First-principles data

triclinic TiV7O12 (titanium vanadium oxide) in P1, triclinic
functional: r²SCAN+U
shear modulus μ: 93.2 GPa
tensile modulus: 245 GPa
Poisson's ratio ν: 0.31
density ρ: 4.86 g/cm^3
bulk modulus under hydrostatic loading: 216 GPa
universal anisotropic index: 0.11

orthorhombic Ni2PtP (nickel platinum phosphide) in Cmcm, orthorhombic
functional: r²SCAN
shear modulus μ: 72.0 GPa
tensile modulus: 196 GPa
Poisson's ratio ν: 0.36
density ρ: 12 g/cm^3
bulk modulus under hydrostatic loading: 231 GPa
universal anisotropic index: 0.21

MoSi2-type FeAl2 in I4/mmm
functional: r²SCAN
shear modulus μ: 120 GPa
tensile modulus: 274 GPa
Poisson's ratio ν: 0.14
density ρ: 4.81 g/cm^3
bulk modulus under hydrostatic loading: 126 GPa
universal anisotropic index: 1.0

Nb5In in P4/mmm
functional: r²SCAN
shear modulus μ: 47.1 GPa
tensile modulus: 129 GPa
Poisson's ratio ν: 0.37
density ρ: 8.63 g/cm^3
bulk modulus under hydrostatic loading: 159 GPa
universal anisotropic index: 0.38

Au6InSb in I4/mmm
functional: r²SCAN
shear modulus μ: 20.7 GPa
tensile modulus: 58.5 GPa
Poisson's ratio ν: 0.41
density ρ: 15.2 g/cm^3
bulk modulus under hydrostatic loading: 107 GPa
universal anisotropic index: 2.0

hexagonal Ba-Bi compound BaBi in P6_3/mmc, hexagonal
functional: r²SCAN+rVV10
shear modulus μ: 16.0 GPa
tensile modulus: 40.8 GPa
Poisson's ratio ν: 0.28
density ρ: 6.45 g/cm^3
bulk modulus under hydrostatic loading: 30.3 GPa
universal anisotropic index: 0.58

tetragonal Hf-Pd-Ag compound Hf2Pd3Ag in P4mm, tetragonal
functional: r²SCAN
shear modulus μ: 62.9 GPa
tensile modulus: 167 GPa
Poisson's ratio ν: 0.33
density ρ: 12.6 g/cm^3
bulk modulus under hydrostatic loading: 162 GPa
universal anisotropic index: 0.89

YPt2GaSi in P4/nmm
functional: r²SCAN
shear modulus μ: 36.0 GPa
tensile modulus: 100 GPa
Poisson's ratio ν: 0.39
density ρ: 10.8 g/cm^3
bulk modulus under hydrostatic loading: 153 GPa
universal anisotropic index: 3.0